CH3OH* → CH2OH* + H* on Ru(10-15) with 1.2 chd per nm², 1.69 nm² cell, chd: 1,3-cyclohexadiene by harmonic transition-state theory on optB88-vdW//rev-vdW-DF2 (remark: the same calculation in rev-vdW-DF2 missed its lab check on clean surfaces' barriers; any barrier to entering the layer is left out) => log10(reaction probability per collision from the gas) at 300 °C, site blocking by the layer ignored -1.9
reaction SiO* → O* + Si* on Si-terminated Mo3Si(110) precovered with 11.8 O per nm², supercell area of 1.35 nm² by harmonic transition-state theory on r²SCAN+rVV10//rev-vdW-DF2 (remark: the same calculation in rev-vdW-DF2 missed its lab check on clean surfaces' barriers; the layer has a lower arrangement that the search missed; the barrier may be too high, as the path starts above the reactants' lowest state; the saddle has no imaginary mode on a rigid slab; the surface itself rearranges; the layer rearranges into a higher form than its reference, and a lower one may exist; any barrier to entering the layer is left out) => log10(reaction probability per collision from the gas) at 300 °C, site blocking by the layer ignored 0.0
reaction Mo(PhEt)2* → Mo(PhEt)* + PhEt* on Mo(110) precovered with 9.1 O per nm², 1.75 nm² cell, PhEt: ethylbenzene by harmonic transition-state theory on optB88-vdW//rev-vdW-DF2 (remark: the same calculation in rev-vdW-DF2 missed its lab check on clean surfaces' barriers; the path may rise further; any barrier to entering the layer is left out; only an estimate, as no saddle converged; may be too fast, as any rise to the separated fragments isn't counted) => log10(reaction probability per collision from the gas) at 300 °C, site blocking by the layer ignored 0.0
H loss from SiH3N(CH3)2* to give SiH2N(CH3)2* and H* on the Si-terminated (10-12) facet of NbSi2 already carrying 16.3 F adatoms per nm², supercell area of 1.53 nm² by harmonic transition-state theory on rev-vdW-DF2 (remark: this method missed its lab check on clean surfaces' barriers; the layer has a lower arrangement that the search missed; the surface itself rearranges; the layer rearranges into a higher form than its reference, and a lower one may exist; may include a further rebuilding of the surface; may be too fast, as any rise to the separated fragments isn't counted) => log10(reaction probability per collision from the gas) at 300 °C, site blocking by the layer ignored -8.3
reaction Ir(EtCp)(CO)2* → Ir(EtCp)(CO)* + CO* on Ir(111) precovered with 1.9 (EtCp) per nm², supercell area of 1.61 nm² by harmonic transition-state theory on optB88-vdW//rev-vdW-DF2 (remark: the same calculation in rev-vdW-DF2 missed its lab check on clean surfaces' barriers; may be too fast, as any rise to the separated fragments isn't counted) => log10(reaction probability per collision from the gas) at 300 °C, site blocking by the layer ignored 0.0
reaction Ru(dmbd)(CO)3* → Ru(dmbd)(CO)2* + CO* on Al-terminated RuAl(100) precovered with 14.9 Al per nm², 1.61 nm² cell, dmbd: 2,3-dimethylbutadiene by harmonic transition-state theory on RPBE//rev-vdW-DF2 (remark: the saddle has no imaginary mode on a rigid slab; the surface itself rearranges; the layer is metastable; the saddle is mainly another motion than the bond's breaking; may be too fast, as any rise to the separated fragments isn't counted) => log10 of the reaction probability per gas-surface collision at 300 °C -19.8
WF6* → WF5* + F* on W-precovered, Si-terminated tetragonal WSi2(112) (18.5 W/nm²), supercell area of 1.24 nm² by harmonic transition-state theory on RPBE//rev-vdW-DF2 (remark: the layer is metastable; only an estimate, as no saddle converged; may be too fast, as any rise to the separated fragments isn't counted) => log10 of the reaction probability per gas-surface collision at 300 °C 0.0
H2* → 2 H* over MeCp-covered Rh(111) at a MeCp density of 2.5 nm⁻², supercell area of 1.57 nm² by harmonic transition-state theory on RPBE//rev-vdW-DF2 (remark: any barrier to entering the layer is left out; no saddle, as the path falls straight to the products) => log10(reaction probability per collision from the gas) at 300 °C, site blocking by the layer ignored -4.7
cleavage of RuCl4* into RuCl3* and Cl* on CsCl-structured RuSi(110) with Ru/Si termination and 12.3 preadsorbed H per nm², supercell area of 0.97 nm² by harmonic transition-state theory on r²SCAN+rVV10//rev-vdW-DF2 (remark: the same calculation in rev-vdW-DF2 missed its lab check on clean surfaces' barriers; the saddle has no imaginary mode on a rigid slab; the layer rearranges into a higher form than its reference, and a lower one may exist; may be too fast, as any rise to the separated fragments isn't counted; may be bound too weakly, as this method favours another spin) => log10(reaction probability per collision from the gas) at 300 °C, site blocking by the layer ignored 0.0
fragmentation of surface-bound SiI3OH into surface-bound SiI3 and OH on the silicon-terminated (10-11) face of MoSi2 in its hexagonal form by harmonic transition-state theory on RPBE//rev-vdW-DF2 (remark: the surface itself rearranges) => log10 of the reaction probability per gas-surface collision at 300 °C -20.0
reaction Co(iPr-amd)2* → Co(iPr-amd)* + iPr-amd* on Si-terminated CoSi2(111) precovered with 5.4 Cl per nm², 1.49 nm² cell, iPr-amd: N,N'-diisopropylacetamidinate by harmonic transition-state theory on r²SCAN+rVV10//rev-vdW-DF2 (remark: the same calculation in rev-vdW-DF2 missed its lab check on clean surfaces' barriers; a lower path may have been missed; may be too fast, as any rise to the separated fragments isn't counted; may be bound too weakly, as this method favours another spin) => log10(reaction probability per collision from the gas) at 300 °C, site blocking by the layer ignored -17.3
reaction Ni(Me-amd)2* → Ni(CH3NC(CH3)NCH2)(Me-amd)* + H* on Ni/Si-terminated NiSi(111) precovered with 2.6 Si per nm², 1.54 nm² cell, Me-amd: N,N'-dimethylacetamidinate by harmonic transition-state theory on r²SCAN+rVV10//rev-vdW-DF2 (remark: the same calculation in rev-vdW-DF2 missed its lab check on clean surfaces' barriers; the saddle has no imaginary mode on a rigid slab; DFT didn't follow the whole path; may be too fast, as any rise to the separated fragments isn't counted) => log10 of the reaction probability per gas-surface collision at 300 °C 0.0